DFT results

Compound & Case & Theory & Remark & Result \\
\hline
bare Si(001)-(2×1) surface, biaxial strain +1.5% & reaction SiH2Cl2(g) → SiHCl2* + H* (dissociative adsorption) at the two atoms of one dimer (bare Si and bare Si), periodic surface cell, 2.44 nm² & rev-vdW-DF2//r2SCAN+rVV10 & r2SCAN+rVV10 missed its lab check on barriers & activation barrier (from the adsorbed state) 0.17 eV; transition-state energy (relative to the separated reactants) -0.19 eV; reverse barrier 2.01 eV; overall barrier (largest rise from any state to a later one) 0.17 eV \\
non-crystalline SiO$_2$ with 4.1 surface OH groups per square nanometer & reaction O-H* + SiMe2(C2H4CF3)(NMe2) → O-SiMe2(C2H4CF3)* + HNMe2 (SiMe2(C2H4CF3)(NMe2) = (dimethylamino)dimethyl(3,3,3-trifluoropropyl)silane), simulation cell cross-section 1.45 nm² & rev-vdW-DF2//r2SCAN+rVV10 & r2SCAN+rVV10 missed its lab check on barriers; one patch of a glass that a learned potential made; the saddle may be that of another motion; the slab has a lower form & activation barrier (from the adsorbed state) 0.60 eV; transition-state energy (relative to the separated reactants) -0.51 eV \\
Si(001)-(2×1) with no spectator adsorbates around the reaction site & reaction I* + H* → HI(g) (recombinative desorption) at the two atoms of one dimer (Si-I and Ge-H), periodic surface cell, 2.36 nm² & r2SCAN+rVV10 & this method missed its lab check on barriers; no saddle was found & activation barrier 2.59 eV \\